Simulation summary

Within r²SCAN+rVV10, NbWTa2Te8 [Pmm2] is found to have a cell volume per atom of 27.1 Å³ per atom. Within DFT-r2SCAN, HoNaRbKF6 [P42/mmc, No. 131] is found to have a total magnetic moment per atom of 0.40 μ_B/atom.